First-principles data

[r²SCAN+rVV10] bare, unpassivated (100) TiN, surface N atom (bonded to 5 Ti, and to W of the adsorbate; level with the adsorbate-free surface's top heavy atom) beside the adsorbed product of the step W(NtBu)2(NMe2)2 → W(NtBu)2(NMe2)* + NMe2*, adsorbed at an areal density of 0.86/nm² (remark: the product may have lower forms): shortest bond length N-Ti = 2.03 Å, longest bond length N-Ti = 2.21 Å, bond length N-W (to the adsorbate) = 2.07 Å